DFT results

1. near-interface V_N, Si3N4 on the polar faces of Al0.25Ga0.75N, interface 2: N-polar Al0.25Ga0.75N(000-1) against Si3N4, site 5.9 Å into Al0.25Ga0.75N with 2 Al and 2 Ga neighbours: TASK (remark: one site in one model; the same calculation in HSE06 missed its lab check) (+1/0) charge transition level above the VBM of Al0.25Ga0.75N 2.98 eV, (0/-1) charge transition level above the VBM of Al0.25Ga0.75N 3.37 eV
2. the aqueous equilibrium [Sn(NO3)(H2O)3]⁺ + NO3⁻ ⇌ [Sn(NO3)2(H2O)2] + H2O, ligand, in any protonation state: nitrate: ωB97M-V/C-PCM//B3LYP-D4 with no outer waters (remark: the same calculation in ωB97M-V/SMD missed its lab check) log10 of the complex formation constant at 25 °C 5.6
3. Aurivillius-phase Ta2Bi2SrO9 in Cmc21, P on the O site (PO), substitution at the 8b Wyckoff site, 1-fold coordinated by tantalum, mean distance 1.89 Å, chemical potentials set to those of the pure elements: rev-vdW-DF2 with HSE06 band edges (remark: an unsure finite-size correction; not checked against measurements) formation energy ΔEf with the Fermi level at the center of the bandgap -3.33 eV, thermodynamically stable charge state at EF = E_VBM + Eg/2 7 e
4. C_O-F complex near the a-SiO2/a-InGaZnO4 interface, in the amorphous InGaZnO4, 1.7 Å away from interface 1: HISS (remark: one site in one model; shallow levels aren't counted; the passivant doesn't stay bonded at the defect; includes a wider rearrangement of the stack) stable charge state at the VBM of amorphous InGaZnO4 5 e, stable charge state with the Fermi level at the conduction band minimum of a-InGaZnO4 -1 e
5. cubic diamond (C), N–N defect pair (NC–NC), charge +1, spin 1/2, about D3d symmetry, nucleus: C with 4 C at 1.53 to 1.54 Å, 2.92 Å from the atom with the most spin, mean of 6 alike: HSE06 hybrid DFT A_iso(¹³C) 0.43 MHz, anisotropic ¹³C HFC A_aniso (A∥ = A_iso + 2A_aniso) 0.50 MHz, Voronoi spin population of the atom 0.000 electrons
6. non-crystalline In-Ga oxide of metal composition In:Ga = 1:2, H atom (of a hydroxyl; nearest O at 0.982 and 2.06 Å; its O has Ga at 1.94 Å (which has 4 O), Ga at 2.04 Å (6 O), In at 2.46 Å (3 O)) at interstitial H (charge -1; as a hydroxyl; nearest metals Ga at 2.5 Å, Ga at 2.6 Å, In at 2.9 Å, In at 3.1 Å and Ga at 3.3 Å): LAK on r²SCAN geometries (remark: such values missed their lab check, which had only other elements; a learned potential made the glass; it may ionize in a larger cell; metals trap two of the electrons, and in HSE06 such forms are almost never as stable as charge +1) electric quadrupole coupling constant C_Q of the ²H nucleus 0.248 MHz, EFG asymmetry parameter η 0.03
7. monoclinic HfO2(001) between TiN(111) electrodes, Ti atom (bonded to 3 N at 2.00 to 2.14 Å and 3 O at 2.03 to 2.17 Å; bonded to the added O; in the electrode's outer plane) at interstitial O (0.9 Å outside the electrode's outer plane) in a stack: LAK ΔSCF on r²SCAN geometries (remark: atoms' shifts narrowly missed their lab check; one small model of the interface) defect-induced shift in the Ti 2p binding energy of the same atom 0.30 eV
8. Bi-substituted Si3Ge (P-4m2, 0.521% of Si atoms replaced, dopant density 1.9×10²⁰ cm⁻³), ordered-alloy crystal, periodically repeated neutral dopant, C2v site next to 2 Si and 2 Ge, fixed undoped r2SCAN cell, no spin–orbit coupling: LAK on r²SCAN geometries (remark: not checked against measurements; another form is close in energy, and other methods may prefer it) energy of the conduction valley at 0.33 of the way from Γ to Z relative to the band edge in the undoped host 0.156 eV, shift on doping of the conduction valley located 0.33 of the way from Γ to Z relative to the conduction band minimum -0.025 eV
9. gas-phase dissociative ionization e⁻ + TaCl4(SMe) → TaCl4 + SMe⁺ (rearranged) + 2 e⁻: ωB97M-V//ωB97X-D3(BJ) (remark: not checked against measurements) thermodynamic energy threshold E_thr at 0 K 10.46 eV
10. Ru2Al3 in I4/mmm, Os migration by the vacancy mechanism, on Ru's site, paired with a vacancy of Ru: PBEsol on r²SCAN geometries (remark: not checked against measurements; an upper bound; activation energies built on it missed their lab check) Em in the (001) plane 3.08 eV, upper bound on the barrier to 3D long-range migration, Em 7.23 eV, E_saddle,max (solute hops) − E_min (solute–vacancy pair) 2.88 eV
11. ZrHfO4 in Pc, C–Mg defect pair (CO–MgHf), polar orthorhombic phase, Hf and Zr in alternate (001) planes, charge -1, spin 1/2, on the O site with 2 Hf and 1 Zr at a mean 2.11 Å, about C1 symmetry, nucleus: Zr with 7 O at 2.02 to 2.28 Å and 1 C at 2.54 Å, 2.54 Å from the atom with the most spin: PBEsol on HSE06 geometries (remark: the isotropic part lacks core polarization) axial hyperfine parameter b of ⁹¹Zr (defined by A∥ = a + 2b) -1.07 MHz
12. a-InGaZnO (In:Ga:Zn = 2:1:1), O atom (bonded to 3 In and 1 Ga; 3.28 Å from the defect) at interstitial H (charge -1; as H on metal; nearest metals In at 1.8 Å, In at 2.1 Å, In at 2.8 Å, Ga at 3.1 Å and In at 3.2 Å): LAK on r²SCAN geometries (remark: such values missed their lab check; a learned potential made the glass; usually not the lowest form at this charge) ¹⁷O quadrupolar coupling constant C_Q 2.28 MHz